First-principles data

Calculations on FeCoNi2 (I4/mmm) (+1.2% biaxial strain in the (001) plane) with DFT (PBEsol) yield a computed band gap of 0.0 eV.
With optB88-vdW, we obtain for beta-cristobalite silicon(IV) oxide (I$\bar{4}$2d) (-2.4% isotropic strain within the (100) plane) a computed band gap of 5.9 eV. Experimentally, unstrained SiO2 (phase not stated) has a band gap of 9.0 eV (300 K).
With HSE06 hybrid DFT, we obtain for InPbGaF$_{6}$ (P312) (in the unit cell of InCdGaF$_{6}$) a computed band gap of 4.0 eV.
Calculations on Ca$_{4}$Hf$_{3}$O$_{10}$ (I4/mmm) with HSE06 hybrid DFT yield a computed band gap of 5.1 eV.
Calculations on SnS$_{2}$O$_{8}$ (C2/m) (under 1 GPa) with GLLB-SC yield a computed band gap of 5.7 eV.
Calculations on α-AgSbS2 (C2/c) (started as Cc) with PBE0 yield a computed band gap of 2.8 eV. When it is measured, the band gap is 1.7 eV (miargyrite).
Calculations on Ca$_{2}$BiI (R$\bar{3}$m) with TASK yield a computed band gap of 2.1 eV.
Calculations on ordered Ta$_{0.6}$Nb$_{0.4}$C (Immm) with r2SCAN meta-GGA yield a computed band gap of 0.0 eV.